Simulation summary

Within hybrid DFT (HSE06), a pair made of an In-on-Hf substitution and a N-on-O substitution in m-HfO₂ (charge +3, spin 1/2, on the O site with 3 Hf at a mean 2.08 Å, about C1 symmetry, nucleus: O with 1 N at 1.34 Å, 2 Hf at 2.23 to 2.50 Å and 1 In at 2.25 Å, 1.34 Å from the atom with the most spin) is found to have a principal ¹⁷O hyperfine value (smallest in size) of 9.88 MHz, a principal ¹⁷O hyperfine value (middle in size) of 12.4 MHz, a principal ¹⁷O hyperfine value (largest in size) of -83.9 MHz and a core-polarization part of the isotropic ¹⁷O hyperfine coupling of 24.3 MHz.
Within LAK on r2SCAN geometries, an O atom (bonded to 1 In, 2 Ga and 1 Zn; 2.73 Å from the defect) at interstitial H (charge -1; as H on metal; nearest metals Ga at 1.6 Å, In at 2.6 Å, Ga at 2.7 Å, Zn at 2.7 Å and Ga at 2.8 Å) in amorphous In-Ga-Zn oxide (In:Ga:Zn = 2:1:1) (remark: such values missed their lab check; a learned potential made the glass; usually not the lowest form at this charge) is found to have a quadrupole coupling C_Q of ¹⁷O of -1.71 MHz.
The recoil ejection of MoCl from the surface of monolayer MoS₂ containing Cl_S substitutional defects at 2.9 nm⁻² (kick along the outward normal to the group MoCl as a whole with ligands that it shared with its neighbours, which has 4 Mo-S, 1 Mo-Cl and 2 Cl-Mo bonds to the surface and whose Mo lies 1.90 Å below the highest atom, 1.40 nm² cell at 0 K, one trajectory after a recoil of 14.76 eV, the departing fragment being the kicked atoms with any ligands that hung on them, less any that have broken away) was studied in r2SCAN molecular dynamics, where its rise of the departing fragment (at 12.87 fs) equals 0.58 Å, its rise of the departing fragment (at 25.24 fs) equals 1.04 Å, its rise of the departing fragment (at 40.58 fs) equals 1.51 Å, its rise of the departing fragment (at 60.83 fs) equals 2.06 Å, its rise of the departing fragment (at 78.66 fs) equals 2.52 Å and its rise of the departing fragment (at 100.09 fs) equals 3.03 Å.
Within r2SCAN+rVV10, a top Sr atom (originally bonded to 7 F) carrying 1 CF3COO (the surface has 1 F fewer) on SrF2(111) (1.29 nm² cell) is found to have a Bader charge of the Sr atom of 1.72 e, a total Bader charge of the ligands of -0.88 e, an outward displacement of the Sr atom of -0.02 Å, a length of the Sr atom's shortest bond to the surface of 2.45 Å and a number of the Sr atom's remaining bonds to the surface of 6.
An O atom (bonded to 2 Hf at 2.06 to 2.13 Å and 1 La at 2.24 Å; bonded to the added La; 2.8 Å into the amorphous HfO2 from the interface) at an O vacancy with 2 La in place of 2 Hf beside it (charge 0; 1.6 Å into the amorphous HfO2 from the interface) in a stack of HfO₂ on In₂O₃ (both amorphous) was studied in r2SCAN ΔSCF on HSE06 geometries (remark: atoms' shifts narrowly missed their lab check; one small model of the interface; includes a wider rearrangement of the stack), where its core-level O 1s binding-energy shift (relative to the same atom without the defect) equals -0.24 eV.
Within hybrid DFT (HSE06), C occupying one Si site near the interface between (11̄00)-oriented 4H-SiC and its SiO₂ overlayer (5.8 Å into the amorphous SiO2 from interface 1, at a site bonded to 4 O) (remark: one site in one model; one charge is only metastable; includes a wider rearrangement of the stack; not converged with the cell's size; its depth differs with its charge; this method missed its lab check; includes rebonding) is found to have a vertical level above valence band of 4H-SiC (charge -1 to 0) of 1.47 eV, a relaxation energy after the vertical transition (charge -1 to 0) of 2.64 eV and a mass-weighted displacement ΔQ between the charge states (0/-1) of 15.8 amu^½ Å.
Within DFT (r2SCAN), a P-on-Si substitution in sinoite (Si₂N₂O) (net spin 1 μB at charge -2 and 0 μB at charge -3, in a metastable form at charge -2) (remark: it has rearranged away from the named sites; one charge is never the lowest (negative U)) is found to have a mass-weighted displacement ΔQ between the charge states (-2/-3) of 2.57 amu^½ Å and a largest displacement of an atom between the charge states (-2/-3) of 0.32 Å.
Within RPBE-D3//r2SCAN+rVV10, RuCp2 adsorbed on bare rutile GeO2(110) (coverage 0.93 per nm², intact) (remark: not checked against measurements; depends on the slab's thickness) is found to have an adsorption energy (negative if bound) of -0.77 eV.
Within PBEsol on HSE06 geometries, a Tc-on-Zr substitution in monoclinic ZrO₂ (charge -1, spin 1, about C1 symmetry, nucleus: Zr with 7 O at 2.06 to 2.28 Å, 3.34 Å from the atom with the most spin) is found to have a net spin on the atom (in its Voronoi cell) of 0.008 electrons.
Undissociated screw dislocation with interstitial S at its core, in cubic Si [Fd3̄m, #227] (Burgers vector 1/2⟨110⟩, line along ⟨110⟩, core structure: glide set, reconstructed with a double period, one defect per 15.4 Å of line) was studied in DFT (r2SCAN) (remark: this method missed its lab check), where its binding energy to the dislocation (positive if they attract, Fermi level 0.21 eV above the valence band) equals 2.94 eV and its binding energy to the dislocation (positive if they attract, Fermi level 0.57 eV above the valence band) equals 2.94 eV.
Within r2SCAN+rVV10, the band of the O-H stretch of hydrogen-bonded OH bonded to Si (one mode per cell) at the reacting site before the step O-Hf(OMe)3* + H2S → O-Hf(OMe)2(SH)* + MeOH (earlier: Hf(OMe)4 monomer binds at O-H and loses OMe as MeOH) on hydroxylated α-cristobalite SiO₂(101) (single silanols, 4.9 OH/nm²) (1.6 nm² cell) (remark: such values missed their lab check in r2SCAN+rVV10; rough for a hydrogen-bonded group) is found to have an anharmonic wavenumber (Morse estimate) of 3121 cm-1.
Within rev-vdW-DF2, Hf(CpH)(NH2)Cp adsorbed on Hf/N-terminated HfN(100) (remark: this method missed its lab check) is found to have a formation energy (against Hf(s), CH4(g), NH3(g) and H2(g)) of 7.33 eV.
An O atom (bonded to 1 In, 1 Ga and 2 Zn; 3.32 Å from the defect) at an O vacancy (charge +2; the missing O was bonded to 1 In and 3 Zn; nearest metals Zn at 2.2 Å, Zn at 2.2 Å, Zn at 2.3 Å, In at 2.4 Å and Zn at 3.0 Å) in non-crystalline In–Ga–Zn oxide with [In]:[Ga]:[Zn] = 1:3:6 was studied in LAK on r2SCAN geometries (remark: such values missed their lab check; a learned potential made the glass; includes a lasting rearrangement of the glass), where its quadrupole coupling C_Q of ¹⁷O equals 2.01 MHz.
Sn on Ga's site next to Zn on Ga's site in beta-Ga2O3 [C2/m] (in its lowest form at each charge) was studied in HSEsol (remark: the pair may not be bound; not checked against measurements), where its relaxation volume (charge +2, Fermi level at the valence band top) equals 11.6 Å³ and its relaxation volume (charge +2, Fermi level at the conduction band bottom) equals 25.8 Å³.
Within harmonic transition-state theory on r2SCAN+rVV10//rev-vdW-DF2, the step CHNH* → CH* + NH* on the θ phase of CuAl₂, (101) facet, Al/Cu-terminated (remark: the same calculation in rev-vdW-DF2 missed its lab check on barriers) is found to have a log10 of the forward rate constant in s⁻¹ (200 °C) of -0.2, a log10 of the forward rate constant in s⁻¹ (300 °C) of 2.1, a log10 of the forward rate constant in s⁻¹ (400 °C) of 3.7 and a log10 of the backward rate constant in s⁻¹ (300 °C, per site at unit coverages) of -1.8.
aqueous-phase scission of the molybdenum–oxygen bond in MoO₂(OH)-OMoO₂OH (a molecular model for MoO₃) by the OH⁻ ion (4 further explicit waters, etchant at 1 mol/L, hydrolysis) was studied in PBE0-D3(BJ)/SMD//B3LYP-D4 (remark: this method missed its lab check; includes the metal's uptake of water; the metal may hold too few waters; forms with a further bridge, which can be much lower, were left out), where its Gibbs energy of the reactant complex relative to the separated reactants (25 °C) equals -113.5 kJ/mol, its Gibbs energy of the transition state relative to the separated reactants (Mo-O breaks, 25 °C) equals -55.7 kJ/mol and its Gibbs energy of the product complex relative to the separated reactants (25 °C) equals -94.5 kJ/mol.